HSE06 gives O_i point defect near the interface of a-Al2O3 on a-SiO2 (inside the amorphous Al2O3 film, 2.0 Å off interface 1, +1 state bonded to 1 aluminum and 1 oxygen, -2 state bonded to 3 aluminum) (remark: one site in one model; its depth differs with its charge; this method missed its lab check) an isotropic 17O hyperfine splitting constant of the atom bearing the most spin density, in the -1 charge state of -54.0 MHz.
B3LYP-D4/C-PCM with 12 explicit outer waters predicts that [CrO2(C3H3O4)(OH)(H2O)]⁰(aq) (trigonal bipyramidal, singlet, ligand bound by 1 carboxyl O, protonated at carboxyl O; ligand, in any protonation state: malonate) (remark: a species may have a lower form) has a mean length of the Cr–O bonds to the ligand's carboxyl donors of 1.971 angstrom, an average Cr=O bond length of 1.568 angstrom, an average chromium–hydroxide bond distance of 1.789 angstrom, a mean Cr–O(water) bond distance of 1.989 angstrom, a number of hydrogen bonds donated to outer-sphere water molecules of 4 and a total number of HBs accepted from the outer solvating waters of 4.
harmonic transition-state theory on r²SCAN+rVV10//rev-vdW-DF2 gives the transfer of one chlorine atom from AlCl3* to the surface, leaving AlCl2*, on Br-modified Al3Sc(111) (Al/Sc-terminated, 7.7 preadsorbed Br/nm²) (lateral cell area: 1.16 nm²) (remark: the same calculation in rev-vdW-DF2 missed its lab check on clean surfaces' barriers; the saddle has no imaginary mode on a rigid slab; may be too fast, as any rise to the separated fragments isn't counted) a log10 of the forward rate coefficient in s⁻¹ at 200 °C of -0.5, a log10 of the forward rate coefficient in s⁻¹ at 300 °C of 1.7, a log10 of the forward rate coefficient in s⁻¹ at 400 °C of 3.1 and a common logarithm of the reaction probability per surface collision from the gas phase at 300 °C, layer blocking not included of -8.9.
DD-r²SCAN predicts that Sc on Mg's site next to Sc on Mg's site in MgO in Fm-3m (in its lowest form at each charge) (remark: the supercell may bias an open shell's anisotropy; not checked against measurements) has a lowest principal elastic dipole moment at charge 0 (positive sign: defect expands the lattice) of 8.0 eV, a middle principal value of the elastic dipole tensor Pij at q = 0 (positive = expands the crystal) of 13.1 eV and an elastic dipole tensor, max. principal value (q = 0, > 0 for expansion) of 16.8 eV.